| formula | case | theory | remark | result |
|---|---|---|---|---|
| Cu(111) (clean surface) | reaction [C8H17O3P]H* + Ru(EtCp)2 → [C8H17O3P]Ru(EtCp)* + EtCpH (Ru(EtCp)2 = bis(ethylcyclopentadienyl)ruthenium) at a full inhibitor layer of octylphosphonic acid (bound by OctPO3H2 → PC8H18O3* + ½ H2; 5.4 per nm²), 1.48 nm² cell, gas at 10 Pa | transition-state theory on rev-vdW-DF2//r²SCAN+rVV10 | not checked against measurements; from a constrained structure, not a true saddle; the final products' energy is unknown; with estimated vibrations | log10 of net reaction events per site per second at 150 °C, disregarding competing reactions -131.6; log10 of net reaction events per site per second at 250 °C, disregarding competing reactions -106.6; log10 of net reaction events per site per second at 350 °C, disregarding competing reactions -89.5 |
| Ru(0001), with a quarter layer of O in hcp hollows (2×2) | reaction HfCp(NMe2)3 → Hf(C5H5)(NMe2)2* + NMe2* (HfCp(NMe2)3 = (cyclopentadienyl)tris(dimethylamido)hafnium), 1.01 nm² cell | rev-vdW-DF2//r²SCAN+rVV10 | not checked against measurements | reaction energy from the separated reactants to the adsorbed products, with the surface annealed -2.37 eV |
| clean (100) surface of TiN | reaction MoCl5 → MoCl4* + Cl* at a full inhibitor layer of CF3C2H4SH (bound by CF3C2H4SH → C3H4SF3* + ½ H2; 5.6 per nm²), less one molecule per cell,, 1.78 nm² cell | r²SCAN+rVV10 | not checked against measurements; its electronic state is in doubt | activation energy from the adsorbed state 0.98 eV |
| bare Cu(111) as against amorphous SiO2 with 4.1 × 10¹⁴ OH/cm² | initial uptake of Si(NCO)4 with no inhibitor, precursor at 10 Pa | transition-state theory on optB88-vdW//r²SCAN+rVV10 (no better than guessing on published processes) | r2SCAN+rVV10 missed its lab check on sticking probabilities; first steps on ideal surfaces, not a film's selectivity; one patch of a glass that a learned potential made; the reference surface relaxed to a lower form; the slab has a lower form; this approach missed its lab check on selectivity; uptake on Cu(111) may be too high | log10 of the uptake rate ratio of Cu(111) to SiO2 at 150 °C -3.2 |